Task: estimate the HSE06 result for tetragonal Rb4ThO4 [P-421c].
Answer: calculated direct gap Eg^dir 3.43 eV

Q: What does r2SCAN give for tetragonal NdPt2Si2 [P4/nmm]?
A: The formation energy per atom is -1.2 eV/atom.

Q: What does r2SCAN give for rhombohedral NiPtF6 [R-3]?
A: The elongation of the Wulff shape is 1.12, the degree of flatness of the equilibrium particle shape is 1, the area fraction of the dominant facet family in the Wulff shape is 99 %, the area-weighted mean surface energy from the Wulff construction is 0.52 J/m², the E_form (5 nm NP) is -1.775 eV/atom and the sphericity (Wulff construction) is 0.81.

Task: estimate the r2SCAN result for rhombohedral Ba4Ca2Al9 [R3m].
Answer: theoretical density 3.47 g/cm3, ΔE vs. competing phases 47 meV per atom, cohesive energy 3.25 eV/atom and total density of states (TDOS) at EF 0.51 per eV per atom

Task: estimate the PBEsol result for AlN: AlN with 1 C, 2 Sc and 1 H added, and 2 Al and 1 N removed, in charge state +1, structure 5f4126.
Answer: relative energy (starting structure = 0) -0.85 eV

Q: What does r2SCAN give for ZnTe grown at 1000 °C (anion share 0.3) with P at a doping level of 10^18.8 cm⁻³?
A: The log₁₀(p/cm⁻³) is 18.83 and the common logarithm of the compensating charge per cubic centimetre is 13.02.

Q: What does r2SCAN+rVV10 give for orthorhombic iron oxybromide (FeOBr) [Pmmn]?
A: The site magnetic moment (max.) is 3.70 μ_B, the saturation magnetisation μ_0M_s is 0.00 T and the energetic preference for ferromagnetism over the lowest-lying alternative ordering is -177 meV per magnetic atom.

Task: estimate the r2SCAN result for EuScS2 [R-3m].
Answer: theoretical density 5.19 g/cm3, ΔE vs. competing phases 29 meV per atom, cohesive energy 5.29 eV/atom and total density of states (TDOS) at EF 0.47 per eV per atom